r2SCAN meta-GGA run on Rh₇La₃Li₂ (R3̄m, #166) finished: net magnetic moment μ = 0.00 μB per atom
r2SCAN meta-GGA run on SnCdSm (I4/mmm, #139) finished: ρ_calc = 8.04 g/cm3, energy above the convex hull of competing phases = -17 meV atom⁻¹, electronic density of states at the Fermi level N(E_F) = 0.29 per eV per atom
r²SCAN+rVV10 run on RuY₂Na (Fm3̄m, #225), (111) face finished: specific surface energy = 0.82 J/m2
VASP (PBEsol) run on GaAs:Zn (N_Zn = 10^18 cm⁻³, T_growth = 520 °C, anion share = 0.5) (remark: an upper limit) finished: log10(compensating charge concentration [cm^-3]) = 12
r²SCAN+rVV10 run on tetragonal bismuthyl iodide, (001) face finished: electron affinity (semilocal DFT) = 4.54 eV, semilocal ionization energy = 6.54 eV
r2SCAN meta-GGA run on GaAcGe (P3̄m1, #164), (011̄2) face finished: specific surface energy = 0.83 J/m2
r²SCAN+rVV10 run on Pt₃Ba₅Sb (P3m1, #156) finished: ρ_calc = 7.20 g/cm3, energy above the convex hull of competing phases = 130 meV atom⁻¹, cohesive energy = 4.41 eV atom⁻¹, electronic density of states at the Fermi level N(E_F) = 0.69 per eV per atom
r²SCAN+rVV10 run on ordered As₂Te₀.₅Se₂.₅ (P2₁, #4) finished: formation energy from the elements = -0.12 eV atom⁻¹
r2SCAN meta-GGA run on Si: silicon with 1 H added and 2 Si removed, in charge state −1, structure d4596a finished: energy referenced to the starting point = -0.73 eV
VASP (mBJ) run on cubic (3C) BP film 10 microns thick with a dopant density of 1 x 10^16 cm^-3 (remark: an upper limit) finished: log10 of the tunneling current at the breakdown voltage = -20 A/cm²
r2SCAN meta-GGA run on AlIrLa (P4/nmm, #129) finished: ρ_calc = 9.10 g/cm3, energy above the convex hull of competing phases = 28 meV atom⁻¹, cohesive energy = 5.74 eV atom⁻¹, electronic density of states at the Fermi level N(E_F) = 0.72 per eV per atom
r²SCAN+rVV10 run on beta-molybdenum monoboride, (130) face finished: vacuum work function = 4.81 eV